When Ru₂Rh₃Co₃ in P3m1 (+3% biaxial strain in the (0001) plane, other dimensions held) is calculated with GGA-PBEsol, the mean distance to the nearest neighbour is 2.582 Å, the shortest distance from Co to its first shell of neighbours is 2.559 Å and the longest distance from Co to its first shell of neighbours is 2.714 Å.